Formula; Symmetry; Theory; Remark; Bulk modulus [GPa]; lab value
Ba₂CaMgZn₂Se₆; C2/m; DFT-PBEsol; -; 34; -
ZrTi7C2N2; Imm2; DFT-PBEsol; -; 202; -
BaLaMnO₄; I4mm; DFT-PBEsol; -; 127; -
ordered TaSi₀.₅Ge₀.₅; Cmmm; PET-OMat-S (machine-learned potential); -; 160; -
TiSiTa₂C₄; P2/m; DFT-PBEsol; -; 289; -
Y2CuAgSe4; Cm; MACE-MPA-0 (machine-learned potential); -; 40; -
Ga₂O₃; R-3; DFT-PBEsol; -; 175; Ga2O3 (β, C2/m): bulk modulus 202 GPa
CoRuPd₄Al₆; I4/mmm; MACE-MPA-0 (machine-learned potential); -; 165; -
Ti3Pt3Ge2Si; P3m1; PET-OMat-S (machine-learned potential); -; 159; -
Nb₃MoRu₂; Cmmm; PET-OMat-S (machine-learned potential); -; 223; -
Rb₂K₂SeS; Pmn2₁; DFT-PBEsol; -; 19; -
V₂PdCuS₄; P-3m1; PET-MAD-S 1.6 (machine-learned potential); -; 109; -
Ga3AlBSb5; R3m; PET-MAD-S 1.6 (machine-learned potential); -; 56; -
Ga2AlNP2; I-4m2; DFT-PBEsol; -; 105; -
BaSr₂Ca₃Mg₆; C2/m; DFT (r2SCAN); -; 22; -
LiScTe₂; P-3m1; DFT-PBEsol; -; 39; -
In₅GaP₄Sb₂; P3m1; DFT-PBEsol; -; 57; -
ZrCdAg₂; I-4m2; PET-OMAD-S (machine-learned potential); -; 107; -
HfPt₂S₂Se₄; P3m1; rVV10; -; 44; -
Mg₂CdZnSeS₃; Cm; PET-OMAD-S (machine-learned potential); -; 58; -
In4AlPAs4; Imm2; HSEsol; -; 68; -
FrCsRb₂Pt₂H₄; Amm2; PET-MAD-S 1.6 (machine-learned potential); -; 16; -
Zn₂ScPd₂; C2/m; PET-MAD-S 1.6 (machine-learned potential); doubtful: the cell is unstable against strain in DFT; 86; -
NbMoB₂; Pmc2₁; DFT-PBEsol; -; 302; -
LiFeI₄; I-4; PET-OMat-S (machine-learned potential); not the ground state; 3; -
CoB; Cmcm; DFT (r2SCAN); -; 321; -
SrSe; P63/mmc; DFT-PBEsol; -; 44; SrSe (Fm-3m): bulk modulus 45 GPa
AlGa₃Sb₃P; R3m; optB88-vdW; -; 50; -
MgGa₂GeN₄; I-42m; BEEF-vdW; -; 156; -
TiSi₃C₄; Amm2; GFN1-xTB (tight binding); -; 183; -
LiHfIrGe; F-43m; PET-MAD-S 1.6+D3(BJ) (machine-learned potential); -; 159; -
CsLaSe2O8; P-3m1; BEEF-vdW; -; 20; -